Calculated properties

compound & functional & remark & Δ‡H at 298 K (singlet PES, referenced to separated reactants) [kJ/mol] \\
\hline
protonolysis reaction RuCl4 + HN(CH3)2 → Ru(N(CH3)2)Cl3 + HCl in the gas phase & PW6B95-D3(BJ)//ωB97X-D3(BJ) & the same calculation in ωB97M-V missed its lab check on activation energies; a ground state's spin is unsure & 13.7 \\